α-AlF3(01-12) at its fivefold site, reaction Al* + 3 F* + 2 HBr(g) → Al vacancy + AlFBr2(g) + 2 HF(g) at a top Al atom (originally bonded to 5 F), 1.92 nm² cell / HSE06-D3(BJ)//r2SCAN+rVV10 (remark: r2SCAN+rVV10 missed its lab check on which materials etch) / ΔE_overall per atom removed: 5.50 eV
NiCl₂ (101̄4) with one NiCl₂ unit added, reaction Ni* + 2 Cl* + 2 CH4(g) → Ni(CH3)2(g) + 2 HCl(g) at the added Ni atom (originally bonded to 4 Cl), in-plane supercell area: 1.44 nm2 / rev-vdW-DF2//r2SCAN+rVV10 (remark: r2SCAN+rVV10 missed its lab check on which materials etch; another spin state is close in energy) / ΔE_overall per atom removed: 3.96 eV
amorphous HfF₄ model, reaction Hf* + 4 F* + Hacac(g) → Hf vacancy + HfF3(acac)(g) + HF(g) at a top Hf atom (originally bonded to 6 F), in-plane supercell area: 1.39 nm2 / rev-vdW-DF2//r2SCAN+rVV10 (remark: r2SCAN+rVV10 missed its lab check on which materials etch; one site of one small amorphous model) / ΔE_overall per atom removed: 2.05 eV
PdCl₂ bulk phase (space group Pnnm), etch reaction PdCl2(s) + Hacac(g) → PdCl(acac)(g) + HCl(g) / r2SCAN+rVV10 / ΔE_overall per atom removed: 2.40 eV